Mo(110) (clean surface), surface Mo atom (bonded to 10 Mo, and to F of the adsorbate; level with the adsorbate-free surface's top heavy atom; one of 4 alike) beside reacted F2 (split into 2 × F (on Mo)), θ = 0.89 nm⁻²; r2SCAN+rVV10 (remark: other products may be lower); length of the shortest molybdenum–molybdenum bond 2.64 Å; longest Mo–Mo bond length 3.15 Å; surface–adsorbate Mo–F bond length 2.14 Å